crystal, space group, method, result
MgHg4Se2Te3, "R3m, no. 160", HISS, calculated smallest valence-to-conduction band gap at the same k-point 0.186 eV
LaHf2Hg3In6, "C2/m, no. 12", DFT (PBEsol), volume per atom 22.4 A^3/atom